Calculated properties

At the PBEsol ΔSCF on r²SCAN+rVV10 geometries level, an F atom (bonded to W; one of 2 alike) of intact adsorbed WF6 on bare monoclinic HfO2(001) (coverage 0.95 per nm²) (remark: not checked against measurements; the surface is metastable, as it has a lower form; at best metastable, as a reacted form is lower; a bond of the surface opens; less sure, as electrons probably drifted into a level that the hole pulls down) shows a core-level F 1s binding-energy shift (relative to F bonded to W in gaseous WF6) of -1.40 eV.
According to HSE06 ΔSCF on r²SCAN+rVV10 geometries, an F atom (bonded to Al of the surface) of reacted CF2 (split into CF (on Al and O) and F (on Al)) on amorphous Al2O3 with 7.2 F atoms/nm² (surface coverage 0.90 nm⁻²) (remark: not checked against measurements; one small patch, and a learned potential made the glass; the surface is metastable, as it has a lower form; other products may be lower) has a core-level F 1s binding-energy shift (relative to F bonded to C in gaseous CF2) of -3.95 eV.
At the r²SCAN ΔSCF on r²SCAN+rVV10 geometries level, an F atom (bonded to Cl) of intact adsorbed ClF3 on hydroxylated (0001) slab of wurtzite ZnO (bridging OH: 5.6 nm⁻²) (surface coverage 0.92 nm⁻²) (remark: not checked against measurements; the slab has an unscreened polarization field; partly dissociated, with a bond stretched by over 18%; at best metastable, as a reacted form is lower; a bond of the surface opens; less sure, as electrons probably drifted into a level that the hole pulls down) shows a core-level F 1s binding-energy shift (relative to F bonded to Cl in gaseous ClF3, 1.71 Å from its heavy neighbour) of -4.13 eV and a final-state (screening) part of the F 1s shift (relative to F bonded to Cl in gaseous ClF3, 1.71 Å from its heavy neighbour) of -2.49 eV.